Crystal, System, Method, Remark, Mean ICOHP of the intact back bonds to Si before the modification (surface N bonded to 1 H of the added atoms) [eV], Mean ICOHP of the intact back bonds to Si after the modification (surface N bonded to 1 H of the added atoms) [eV]
reconstructed clean β-Si3N4(0001) surface after adsorption of 2.7 HF molecules per nm², surface unit cell of 1.50 nm², r2SCAN+rVV10, "a rebuilt layer, which a real surface needn't reach; from a provisional projection", -10.50, -8.37